{"formula": "orthorhombic Nb2V2CN3", "sg": "Cmmm", "xc": "MACE-MPA-0 (machine-learned potential)", "bulk elastic modulus [GPa]": 293}
{"formula": "orthorhombic TiAg6Al intermetallic", "sg": "Pmm2", "xc": "PET-OMat-S (machine-learned potential)", "bulk elastic modulus [GPa]": 97}
{"formula": "BaAg2GeS4", "sg": "I222", "xc": "DFT (PBEsol)", "bulk elastic modulus [GPa]": 46}
{"formula": "rhombohedral lead zinc telluride (Pb3Zn2Te5)", "sg": "R-3m", "xc": "PET-OMat-S (machine-learned potential)", "bulk elastic modulus [GPa]": 41}
{"formula": "trigonal sodium beryllium tin phosphide (Na2BeSnP2)", "sg": "P3m1", "case": "on the lattice of Na2BeGeP2", "xc": "SevenNet-l3i5 (machine-learned potential)", "bulk elastic modulus [GPa]": 63}
{"formula": "H4SnNCl3", "sg": "R3", "xc": "r2SCAN+rVV10", "bulk elastic modulus [GPa]": 14}
{"formula": "cubic palladium selenide (Pd3Se4)", "sg": "Fd-3m", "case": "on the lattice of Mn3Se4", "xc": "r2SCAN meta-GGA", "bulk elastic modulus [GPa]": 73}
{"formula": "tetragonal barium digermanide", "sg": "I4/mmm", "xc": "MACE-MPA-0 (machine-learned potential)", "bulk elastic modulus [GPa]": 47}
{"formula": "CrTeBr", "sg": "C2/m", "xc": "rVV10", "bulk elastic modulus [GPa]": 28}
{"formula": "YIn2AlN4", "sg": "I4/mmm", "xc": "MACE-MPA-0 (machine-learned potential)", "bulk elastic modulus [GPa]": 175}
{"formula": "tetragonal Mg2Ta2Sc intermetallic", "sg": "I4/mmm", "xc": "r2SCAN meta-GGA", "bulk elastic modulus [GPa]": 82}
{"formula": "trigonal TiPt3S3Se5", "sg": "P3m1", "xc": "r2SCAN+D3(BJ)", "bulk elastic modulus [GPa]": 44}
{"formula": "monoclinic magnesium tin oxide (Mg2Sn3O8)", "sg": "C2/m", "xc": "SevenNet-l3i5 (machine-learned potential)", "bulk elastic modulus [GPa]": 112}
{"formula": "trigonal Hg3STe2", "sg": "P3m1", "xc": "DFT (PBEsol)", "bulk elastic modulus [GPa]": 45}
{"formula": "tetragonal Hg2GeTe4", "sg": "I-4", "xc": "MACE-MPA-0 (machine-learned potential)", "bulk elastic modulus [GPa]": 20}
{"formula": "trigonal hafnium carbide (Hf3C2)", "sg": "P-3m1", "xc": "r2SCAN meta-GGA", "bulk elastic modulus [GPa]": 168}
{"formula": "tetragonal Pt4CuZn3 intermetallic", "sg": "I4/mmm", "xc": "DFT (PBEsol)", "bulk elastic modulus [GPa]": 209}
{"formula": "hexagonal NbAlCo intermetallic", "sg": "P63/mmc", "xc": "r2SCAN meta-GGA", "bulk elastic modulus [GPa]": 191}
{"formula": "cubic Mo3Hg intermetallic", "sg": "Pm-3n", "xc": "r2SCAN meta-GGA", "bulk elastic modulus [GPa]": 235}
{"formula": "cubic titanium hafnium oxide (Ti3HfO)", "sg": "Pm-3m", "xc": "r2SCAN meta-GGA", "bulk elastic modulus [GPa]": 150}
{"formula": "orthorhombic Zr2Ti2Au intermetallic", "sg": "Cmmm", "xc": "r2SCAN meta-GGA", "bulk elastic modulus [GPa]": 112}
{"formula": "CrPdNi6", "sg": "P4/mmm", "xc": "PET-OMat-S (machine-learned potential)", "bulk elastic modulus [GPa]": 188}
{"formula": "hexagonal scandium monoantimonide", "sg": "P63/mmc", "xc": "r2SCAN meta-GGA", "bulk elastic modulus [GPa]": 70, "measured": "ScSb (Fm-3m): bulk modulus = 58 GPa"}
{"formula": "kesterite Cu2ZnGeS4", "sg": "I-4", "xc": "optB88-vdW", "bulk elastic modulus [GPa]": 76}